Calculations on MgZn$_2$SeTe$_2$ [#71] with r2SCAN yield a wavenumber of the lowest-lying optical phonon at the Brillouin zone centre (negative if imaginary) of -55.92 1/cm. Calculations on Ca$_2$MnCl$_6$ [#148] with BEEF-vdW yield a wavenumber of the lowest-lying optical phonon at the Brillouin zone centre (negative if imaginary) of 54.19 1/cm. Calculations on InGa$_2$Al$_3$P$_6$ [#146] with PET-MAD-S 1.6+D3(BJ) (machine-learned potential) yield a wavenumber of the lowest-lying optical phonon at the Brillouin zone centre (negative if imaginary) of 85.81 1/cm. With SevenNet-0 (machine-learned potential), we obtain for ordered Rb$_{0.25}$Li$_{0.75}$GaH [#6] (remark: doubtful: it relaxed to a cell whose proportions differ from the given one's by over 8%) a wavenumber of the lowest-lying optical phonon at the Brillouin zone centre (negative if imaginary) of -160.2 1/cm. With SevenNet-l3i5 (machine-learned potential), we obtain for Au2Ag3 [R-3m] a wavenumber of the lowest-lying optical phonon at the Brillouin zone centre (negative if imaginary) of 29.24 1/cm. With HSE06, we obtain for LaRhSiP [#129] a wavenumber of the lowest-lying optical phonon at the Brillouin zone centre (negative if imaginary) of 69.40 1/cm. With MACE-MPA-0 (machine-learned potential), we obtain for CoSnAl$_2$ [#63] a wavenumber of the lowest-lying optical phonon at the Brillouin zone centre (negative if imaginary) of 80.19 1/cm. Calculations on lithium tin trichloride [#6] with SOGGA yield a wavenumber of the lowest-lying optical phonon at the Brillouin zone centre (negative if imaginary) of 42.52 1/cm, an orientationally averaged electronic relative permittivity ε$_r$,∞ of 3.525 and a long-wavelength refractive index n$_∞$ averaged over polarisation directions of 1.878. Calculations on PbLiSeF [P4/nmm] with PET-MAD-S 1.6 (machine-learned potential) yield a wavenumber of the lowest-lying optical phonon at the Brillouin zone centre (negative if imaginary) of 27.70 1/cm. With PET-MAD-S 1.6 (machine-learned potential), we obtain for V$_6$C$_3$N [#146] a wavenumber of the lowest-lying optical phonon at the Brillouin zone centre (negative if imaginary) of 163.1 1/cm. Calculations on Pd$_2$AgSb [#123] with MACE-MPA-0 (machine-learned potential) yield a wavenumber of the lowest-lying optical phonon at the Brillouin zone centre (negative if imaginary) of 20.71 1/cm. Calculations on ordered AgSn$_{1.5}$Ge$_{0.5}$Te$_3$ [#12] with PET-OMAD-S (machine-learned potential) yield a wavenumber of the lowest-lying optical phonon at the Brillouin zone centre (negative if imaginary) of 31.45 1/cm.